With HSE06 on a learned potential's paths, we obtain for interstitial Bi diffusion in tetradymite (Bi2Te2S) (ion charge: 3, path: the easiest) a migration barrier of 1.15 eV. With RPA+ on HSE06's orbitals, we obtain for interstitial N diffusion in ZnS (zinc-blende, q = +1, unpaired electrons: 2) (remark: If the spin changes on the way, to 0 unpaired electrons, the barrier in r2SCAN could be as low as 1.32 eV; If the spin changes on the way, to 0 unpaired electrons, the barrier in HSE06 could be as low as 1.35 eV; In r2SCAN, in the smaller cell, this record's own spin lies at only 1.59 eV at the highest saddle of the path with 0 unpaired electrons; this method missed its lab check) a migration barrier (in all three dimensions) of 1.98 eV. Calculations on Li migration by the interstitial mechanism in In2O3 (space group Ia-3) (bixbyite, charge +1) with HSE06 yield a migration barrier (in all three dimensions) of 0.48 eV. With RPA+ on r2SCAN's orbitals, we obtain for interstitial Mn diffusion in Si3N4 (β-phase, q = +2, unpaired electrons: 5) (remark: In this method r2SCAN's two structures are level within 0.03 eV, so they probably aren't its own minimum and saddle, and its own barrier may be higher; this method missed its lab check) a migration barrier (along [0 0 1]) of 0.00 eV. Calculations on vacancy-assisted diffusion of substitutional Ca on Al sites in Al2O3 (corundum, q = -4) with RPA+ on r2SCAN's orbitals (remark: 2 of the search's elastic bands or relaxations gave no result, which could hide a lower path; The guest and the vacancy have formal charges of one sign, so they may repel, and be kept together only by the definition; this method missed its lab check) yield a migration barrier (within the (0 0 1) plane) of 2.63 eV. Calculations on N migration by the vacancy mechanism in HfO2 (monoclinic, on O's site, paired with a vacancy of O, charge +1) with RPA+ on HSE06's orbitals (remark: this method missed its lab check) yield a migration barrier (along [1 -1 0]) of 2.39 eV. With HSE06, we obtain for Au migration by the interstitial mechanism in ZrSiO4 (space group I41/amd) (zircon-type, charge -1) a migration barrier (along [0 0 1]) of 0.42 eV. Calculations on interstitial Au diffusion in AlN (q = -1) with r2SCAN (remark: this method missed its lab check) yield a migration barrier (within the (0 0 1) plane) of 0.47 eV. Calculations on interstitial Ru diffusion in ordered Si0.5Ge0.5 (space group F-43m) (ordered zinc-blende, q = 0, unpaired electrons: 2) with r2SCAN (remark: The search reached its limit of time before it had tried every likely hop, so a lower path is likelier than usual) yield a migration barrier (in all three dimensions) of 1.07 eV. With HSE06, we obtain for Cl migration by the interstitial mechanism in SiC (space group P63mc) (4H, charge +1) a migration barrier (within the (0 0 1) plane) of 2.10 eV. With r2SCAN on a learned potential's paths, we obtain for Ag migration by the vacancy mechanism in Ag3AsO4 (space group P-43n) (charge: 1, path: the easiest) a migration barrier of 0.07 eV. Calculations on interstitial B diffusion in SnO2 (rutile, q = +3) with RPA+ on HSE06's orbitals (remark: this method missed its lab check) yield a migration barrier (along [0 0 1]) of 1.02 eV. Calculations on interstitial N diffusion in BeO (wurtzite, q = -3) with CCSD(T) embedded in RPA+ (remark: this method missed its lab check) yield a migration barrier (in all three dimensions) of 3.03 eV. Calculations on vacancy-assisted diffusion of substitutional Sb on C sites in C (diamond-cubic, q = -1) with r2SCAN (remark: r2SCAN's barrier changed by -0.91 eV from the smaller supercell to the larger, so it may not be converged in the cell's size; this method missed its lab check) yield a migration barrier (in all three dimensions) of 10.07 eV. Calculations on interstitial As diffusion in Si (q = +1) with RPA+ on r2SCAN's orbitals (remark: In r2SCAN a form with the displaced host atom further from the guest, or the host further rearranged, lies up to 0.1 eV below the lowest compact form; In this method r2SCAN's two structures are level within 0.03 eV, so they probably aren't its own minimum and saddle, and its own barrier may be higher) yield a migration barrier (in all three dimensions) of 0.00 eV. Calculations on Y migration by the vacancy mechanism in M'-YTaO4 (space group P2/c) (charge: 3, path: the easiest) with HSE06 on a learned potential's paths yield a migration barrier of 2.34 eV. Calculations on interstitial B diffusion in CdTe (q = +1) with HSE06 yield a migration barrier (in all three dimensions) of 0.83 eV. With r2SCAN, we obtain for interstitial La diffusion in ordered In0.5Ga0.5As (ordered zinc-blende, q = +3) a migration barrier (within the (0 0 1) plane) of 0.78 eV. Calculations on Mg migration by the interstitial mechanism in MgSb2F12 (space group P-1) (charge: 2, path: the easiest) with HSE06 on a learned potential's paths yield a migration barrier of 1.94 eV. With r2SCAN, we obtain for He migration by the interstitial mechanism in Y2O3 (space group Ia-3) (bixbyite, charge 0) a migration barrier (in all three dimensions) of 0.85 eV. Calculations on interstitial As diffusion in Ge (q = +1) with HSE06 yield a migration barrier (in all three dimensions) of 0.21 eV. Calculations on vacancy-assisted diffusion of substitutional Zn on B sites in BAs (space group F-43m) (zinc-blende, q = -4) with HSE06 (remark: The guest and the vacancy have formal charges of one sign, so they may repel, and be kept together only by the definition; In r2SCAN a form with the empty site further from the guest, or the host further rearranged, lies up to 0.2 eV below the lowest compact form; The r2SCAN search in 216 sites also met a path whose top is at only about 3.1 eV) yield a migration barrier (in all three dimensions) of 3.96 eV and a top of the highest hop in which the guest moves of 1.42 eV. With HSE06, we obtain for Zr migration by the interstitial mechanism in MoS2 (space group P63/mmc) (bulk 2H, charge 0) (remark: In r2SCAN a form with the displaced host atom further from the guest, or the host further rearranged, lies up to 0.3 eV below the lowest compact form) a migration barrier (within the (0 0 1) plane) of 1.30 eV. Calculations on interstitial Mn diffusion in ZnSe (q = +1, unpaired electrons: 4) with r2SCAN (remark: this method missed its lab check) yield a migration barrier (in all three dimensions) of 0.37 eV. Calculations on Ge migration by the interstitial mechanism in Sc2O3 (space group Ia-3) (bixbyite, charge +4) with HSE06 yield a migration barrier (in all three dimensions) of 1.80 eV. With r2SCAN+rVV10 on a learned potential's paths, we obtain for Mg migration by the interstitial mechanism in Mg3CdTe4 (space group P-43m) (charge: 2, path: the easiest) a migration barrier of 0.75 eV. Calculations on interstitial Cu diffusion in ZnO (q = +1) with r2SCAN (remark: this method missed its lab check) yield a migration barrier (within the (0 0 1) plane) of 0.47 eV. Calculations on He migration by the interstitial mechanism in SrTiO3 (space group I4/mcm) (tetragonal, charge 0) with HSE06 yield a migration barrier (in all three dimensions) of 0.81 eV. With r2SCAN, we obtain for interstitial Al diffusion in GeO2 (α-quartz, q = +3) (remark: this method missed its lab check) a migration barrier (along [0 0 1]) of 0.40 eV. With r2SCAN, we obtain for interstitial Cu diffusion in YF3 (orthorhombic, q = +2, unpaired electrons: 1) (remark: this method missed its lab check) a migration barrier (along [0 1 0]) of 1.70 eV. With HSE06, we obtain for interstitial P diffusion in BN (space group P6_3/mmc) (hexagonal, q = -1) a migration barrier (within the (0 0 1) plane) of 0.58 eV. With r2SCAN, we obtain for P migration by the interstitial mechanism in La2O3 (space group P-3m1) (hexagonal, charge +5) (remark: The lowest form's or the saddle's largest moves, in the smaller cell and then in HSE06, add up to over 0.8 Å, so HSE06's value is less sure) a migration barrier (within the (0 0 1) plane) of 2.63 eV and a upper bound on the migration barrier (in all three dimensions) of 3.74 eV.